First-principles data

When a surface Mo atom (bonded to H and 10 Mo, and to C and Hf of the adsorbate; 0.2 Å above the adsorbate-free surface's top heavy atom) beside reacted Hf(MeCp)2Me(OMe) (rearranged) on pristine molybdenum (110) substrate (coverage 0.65 per nm²) is calculated with PBEsol ΔSCF on r²SCAN+rVV10 geometries (remark: its lab check passed, but had no case like this; other products may be lower), the core-level Mo 3d5/2 binding energy (from the Fermi level, calibrated to one measured line) is 227.75 eV and the core-level Mo 3d5/2 binding-energy shift (relative to the substrate's own line) is -0.15 eV.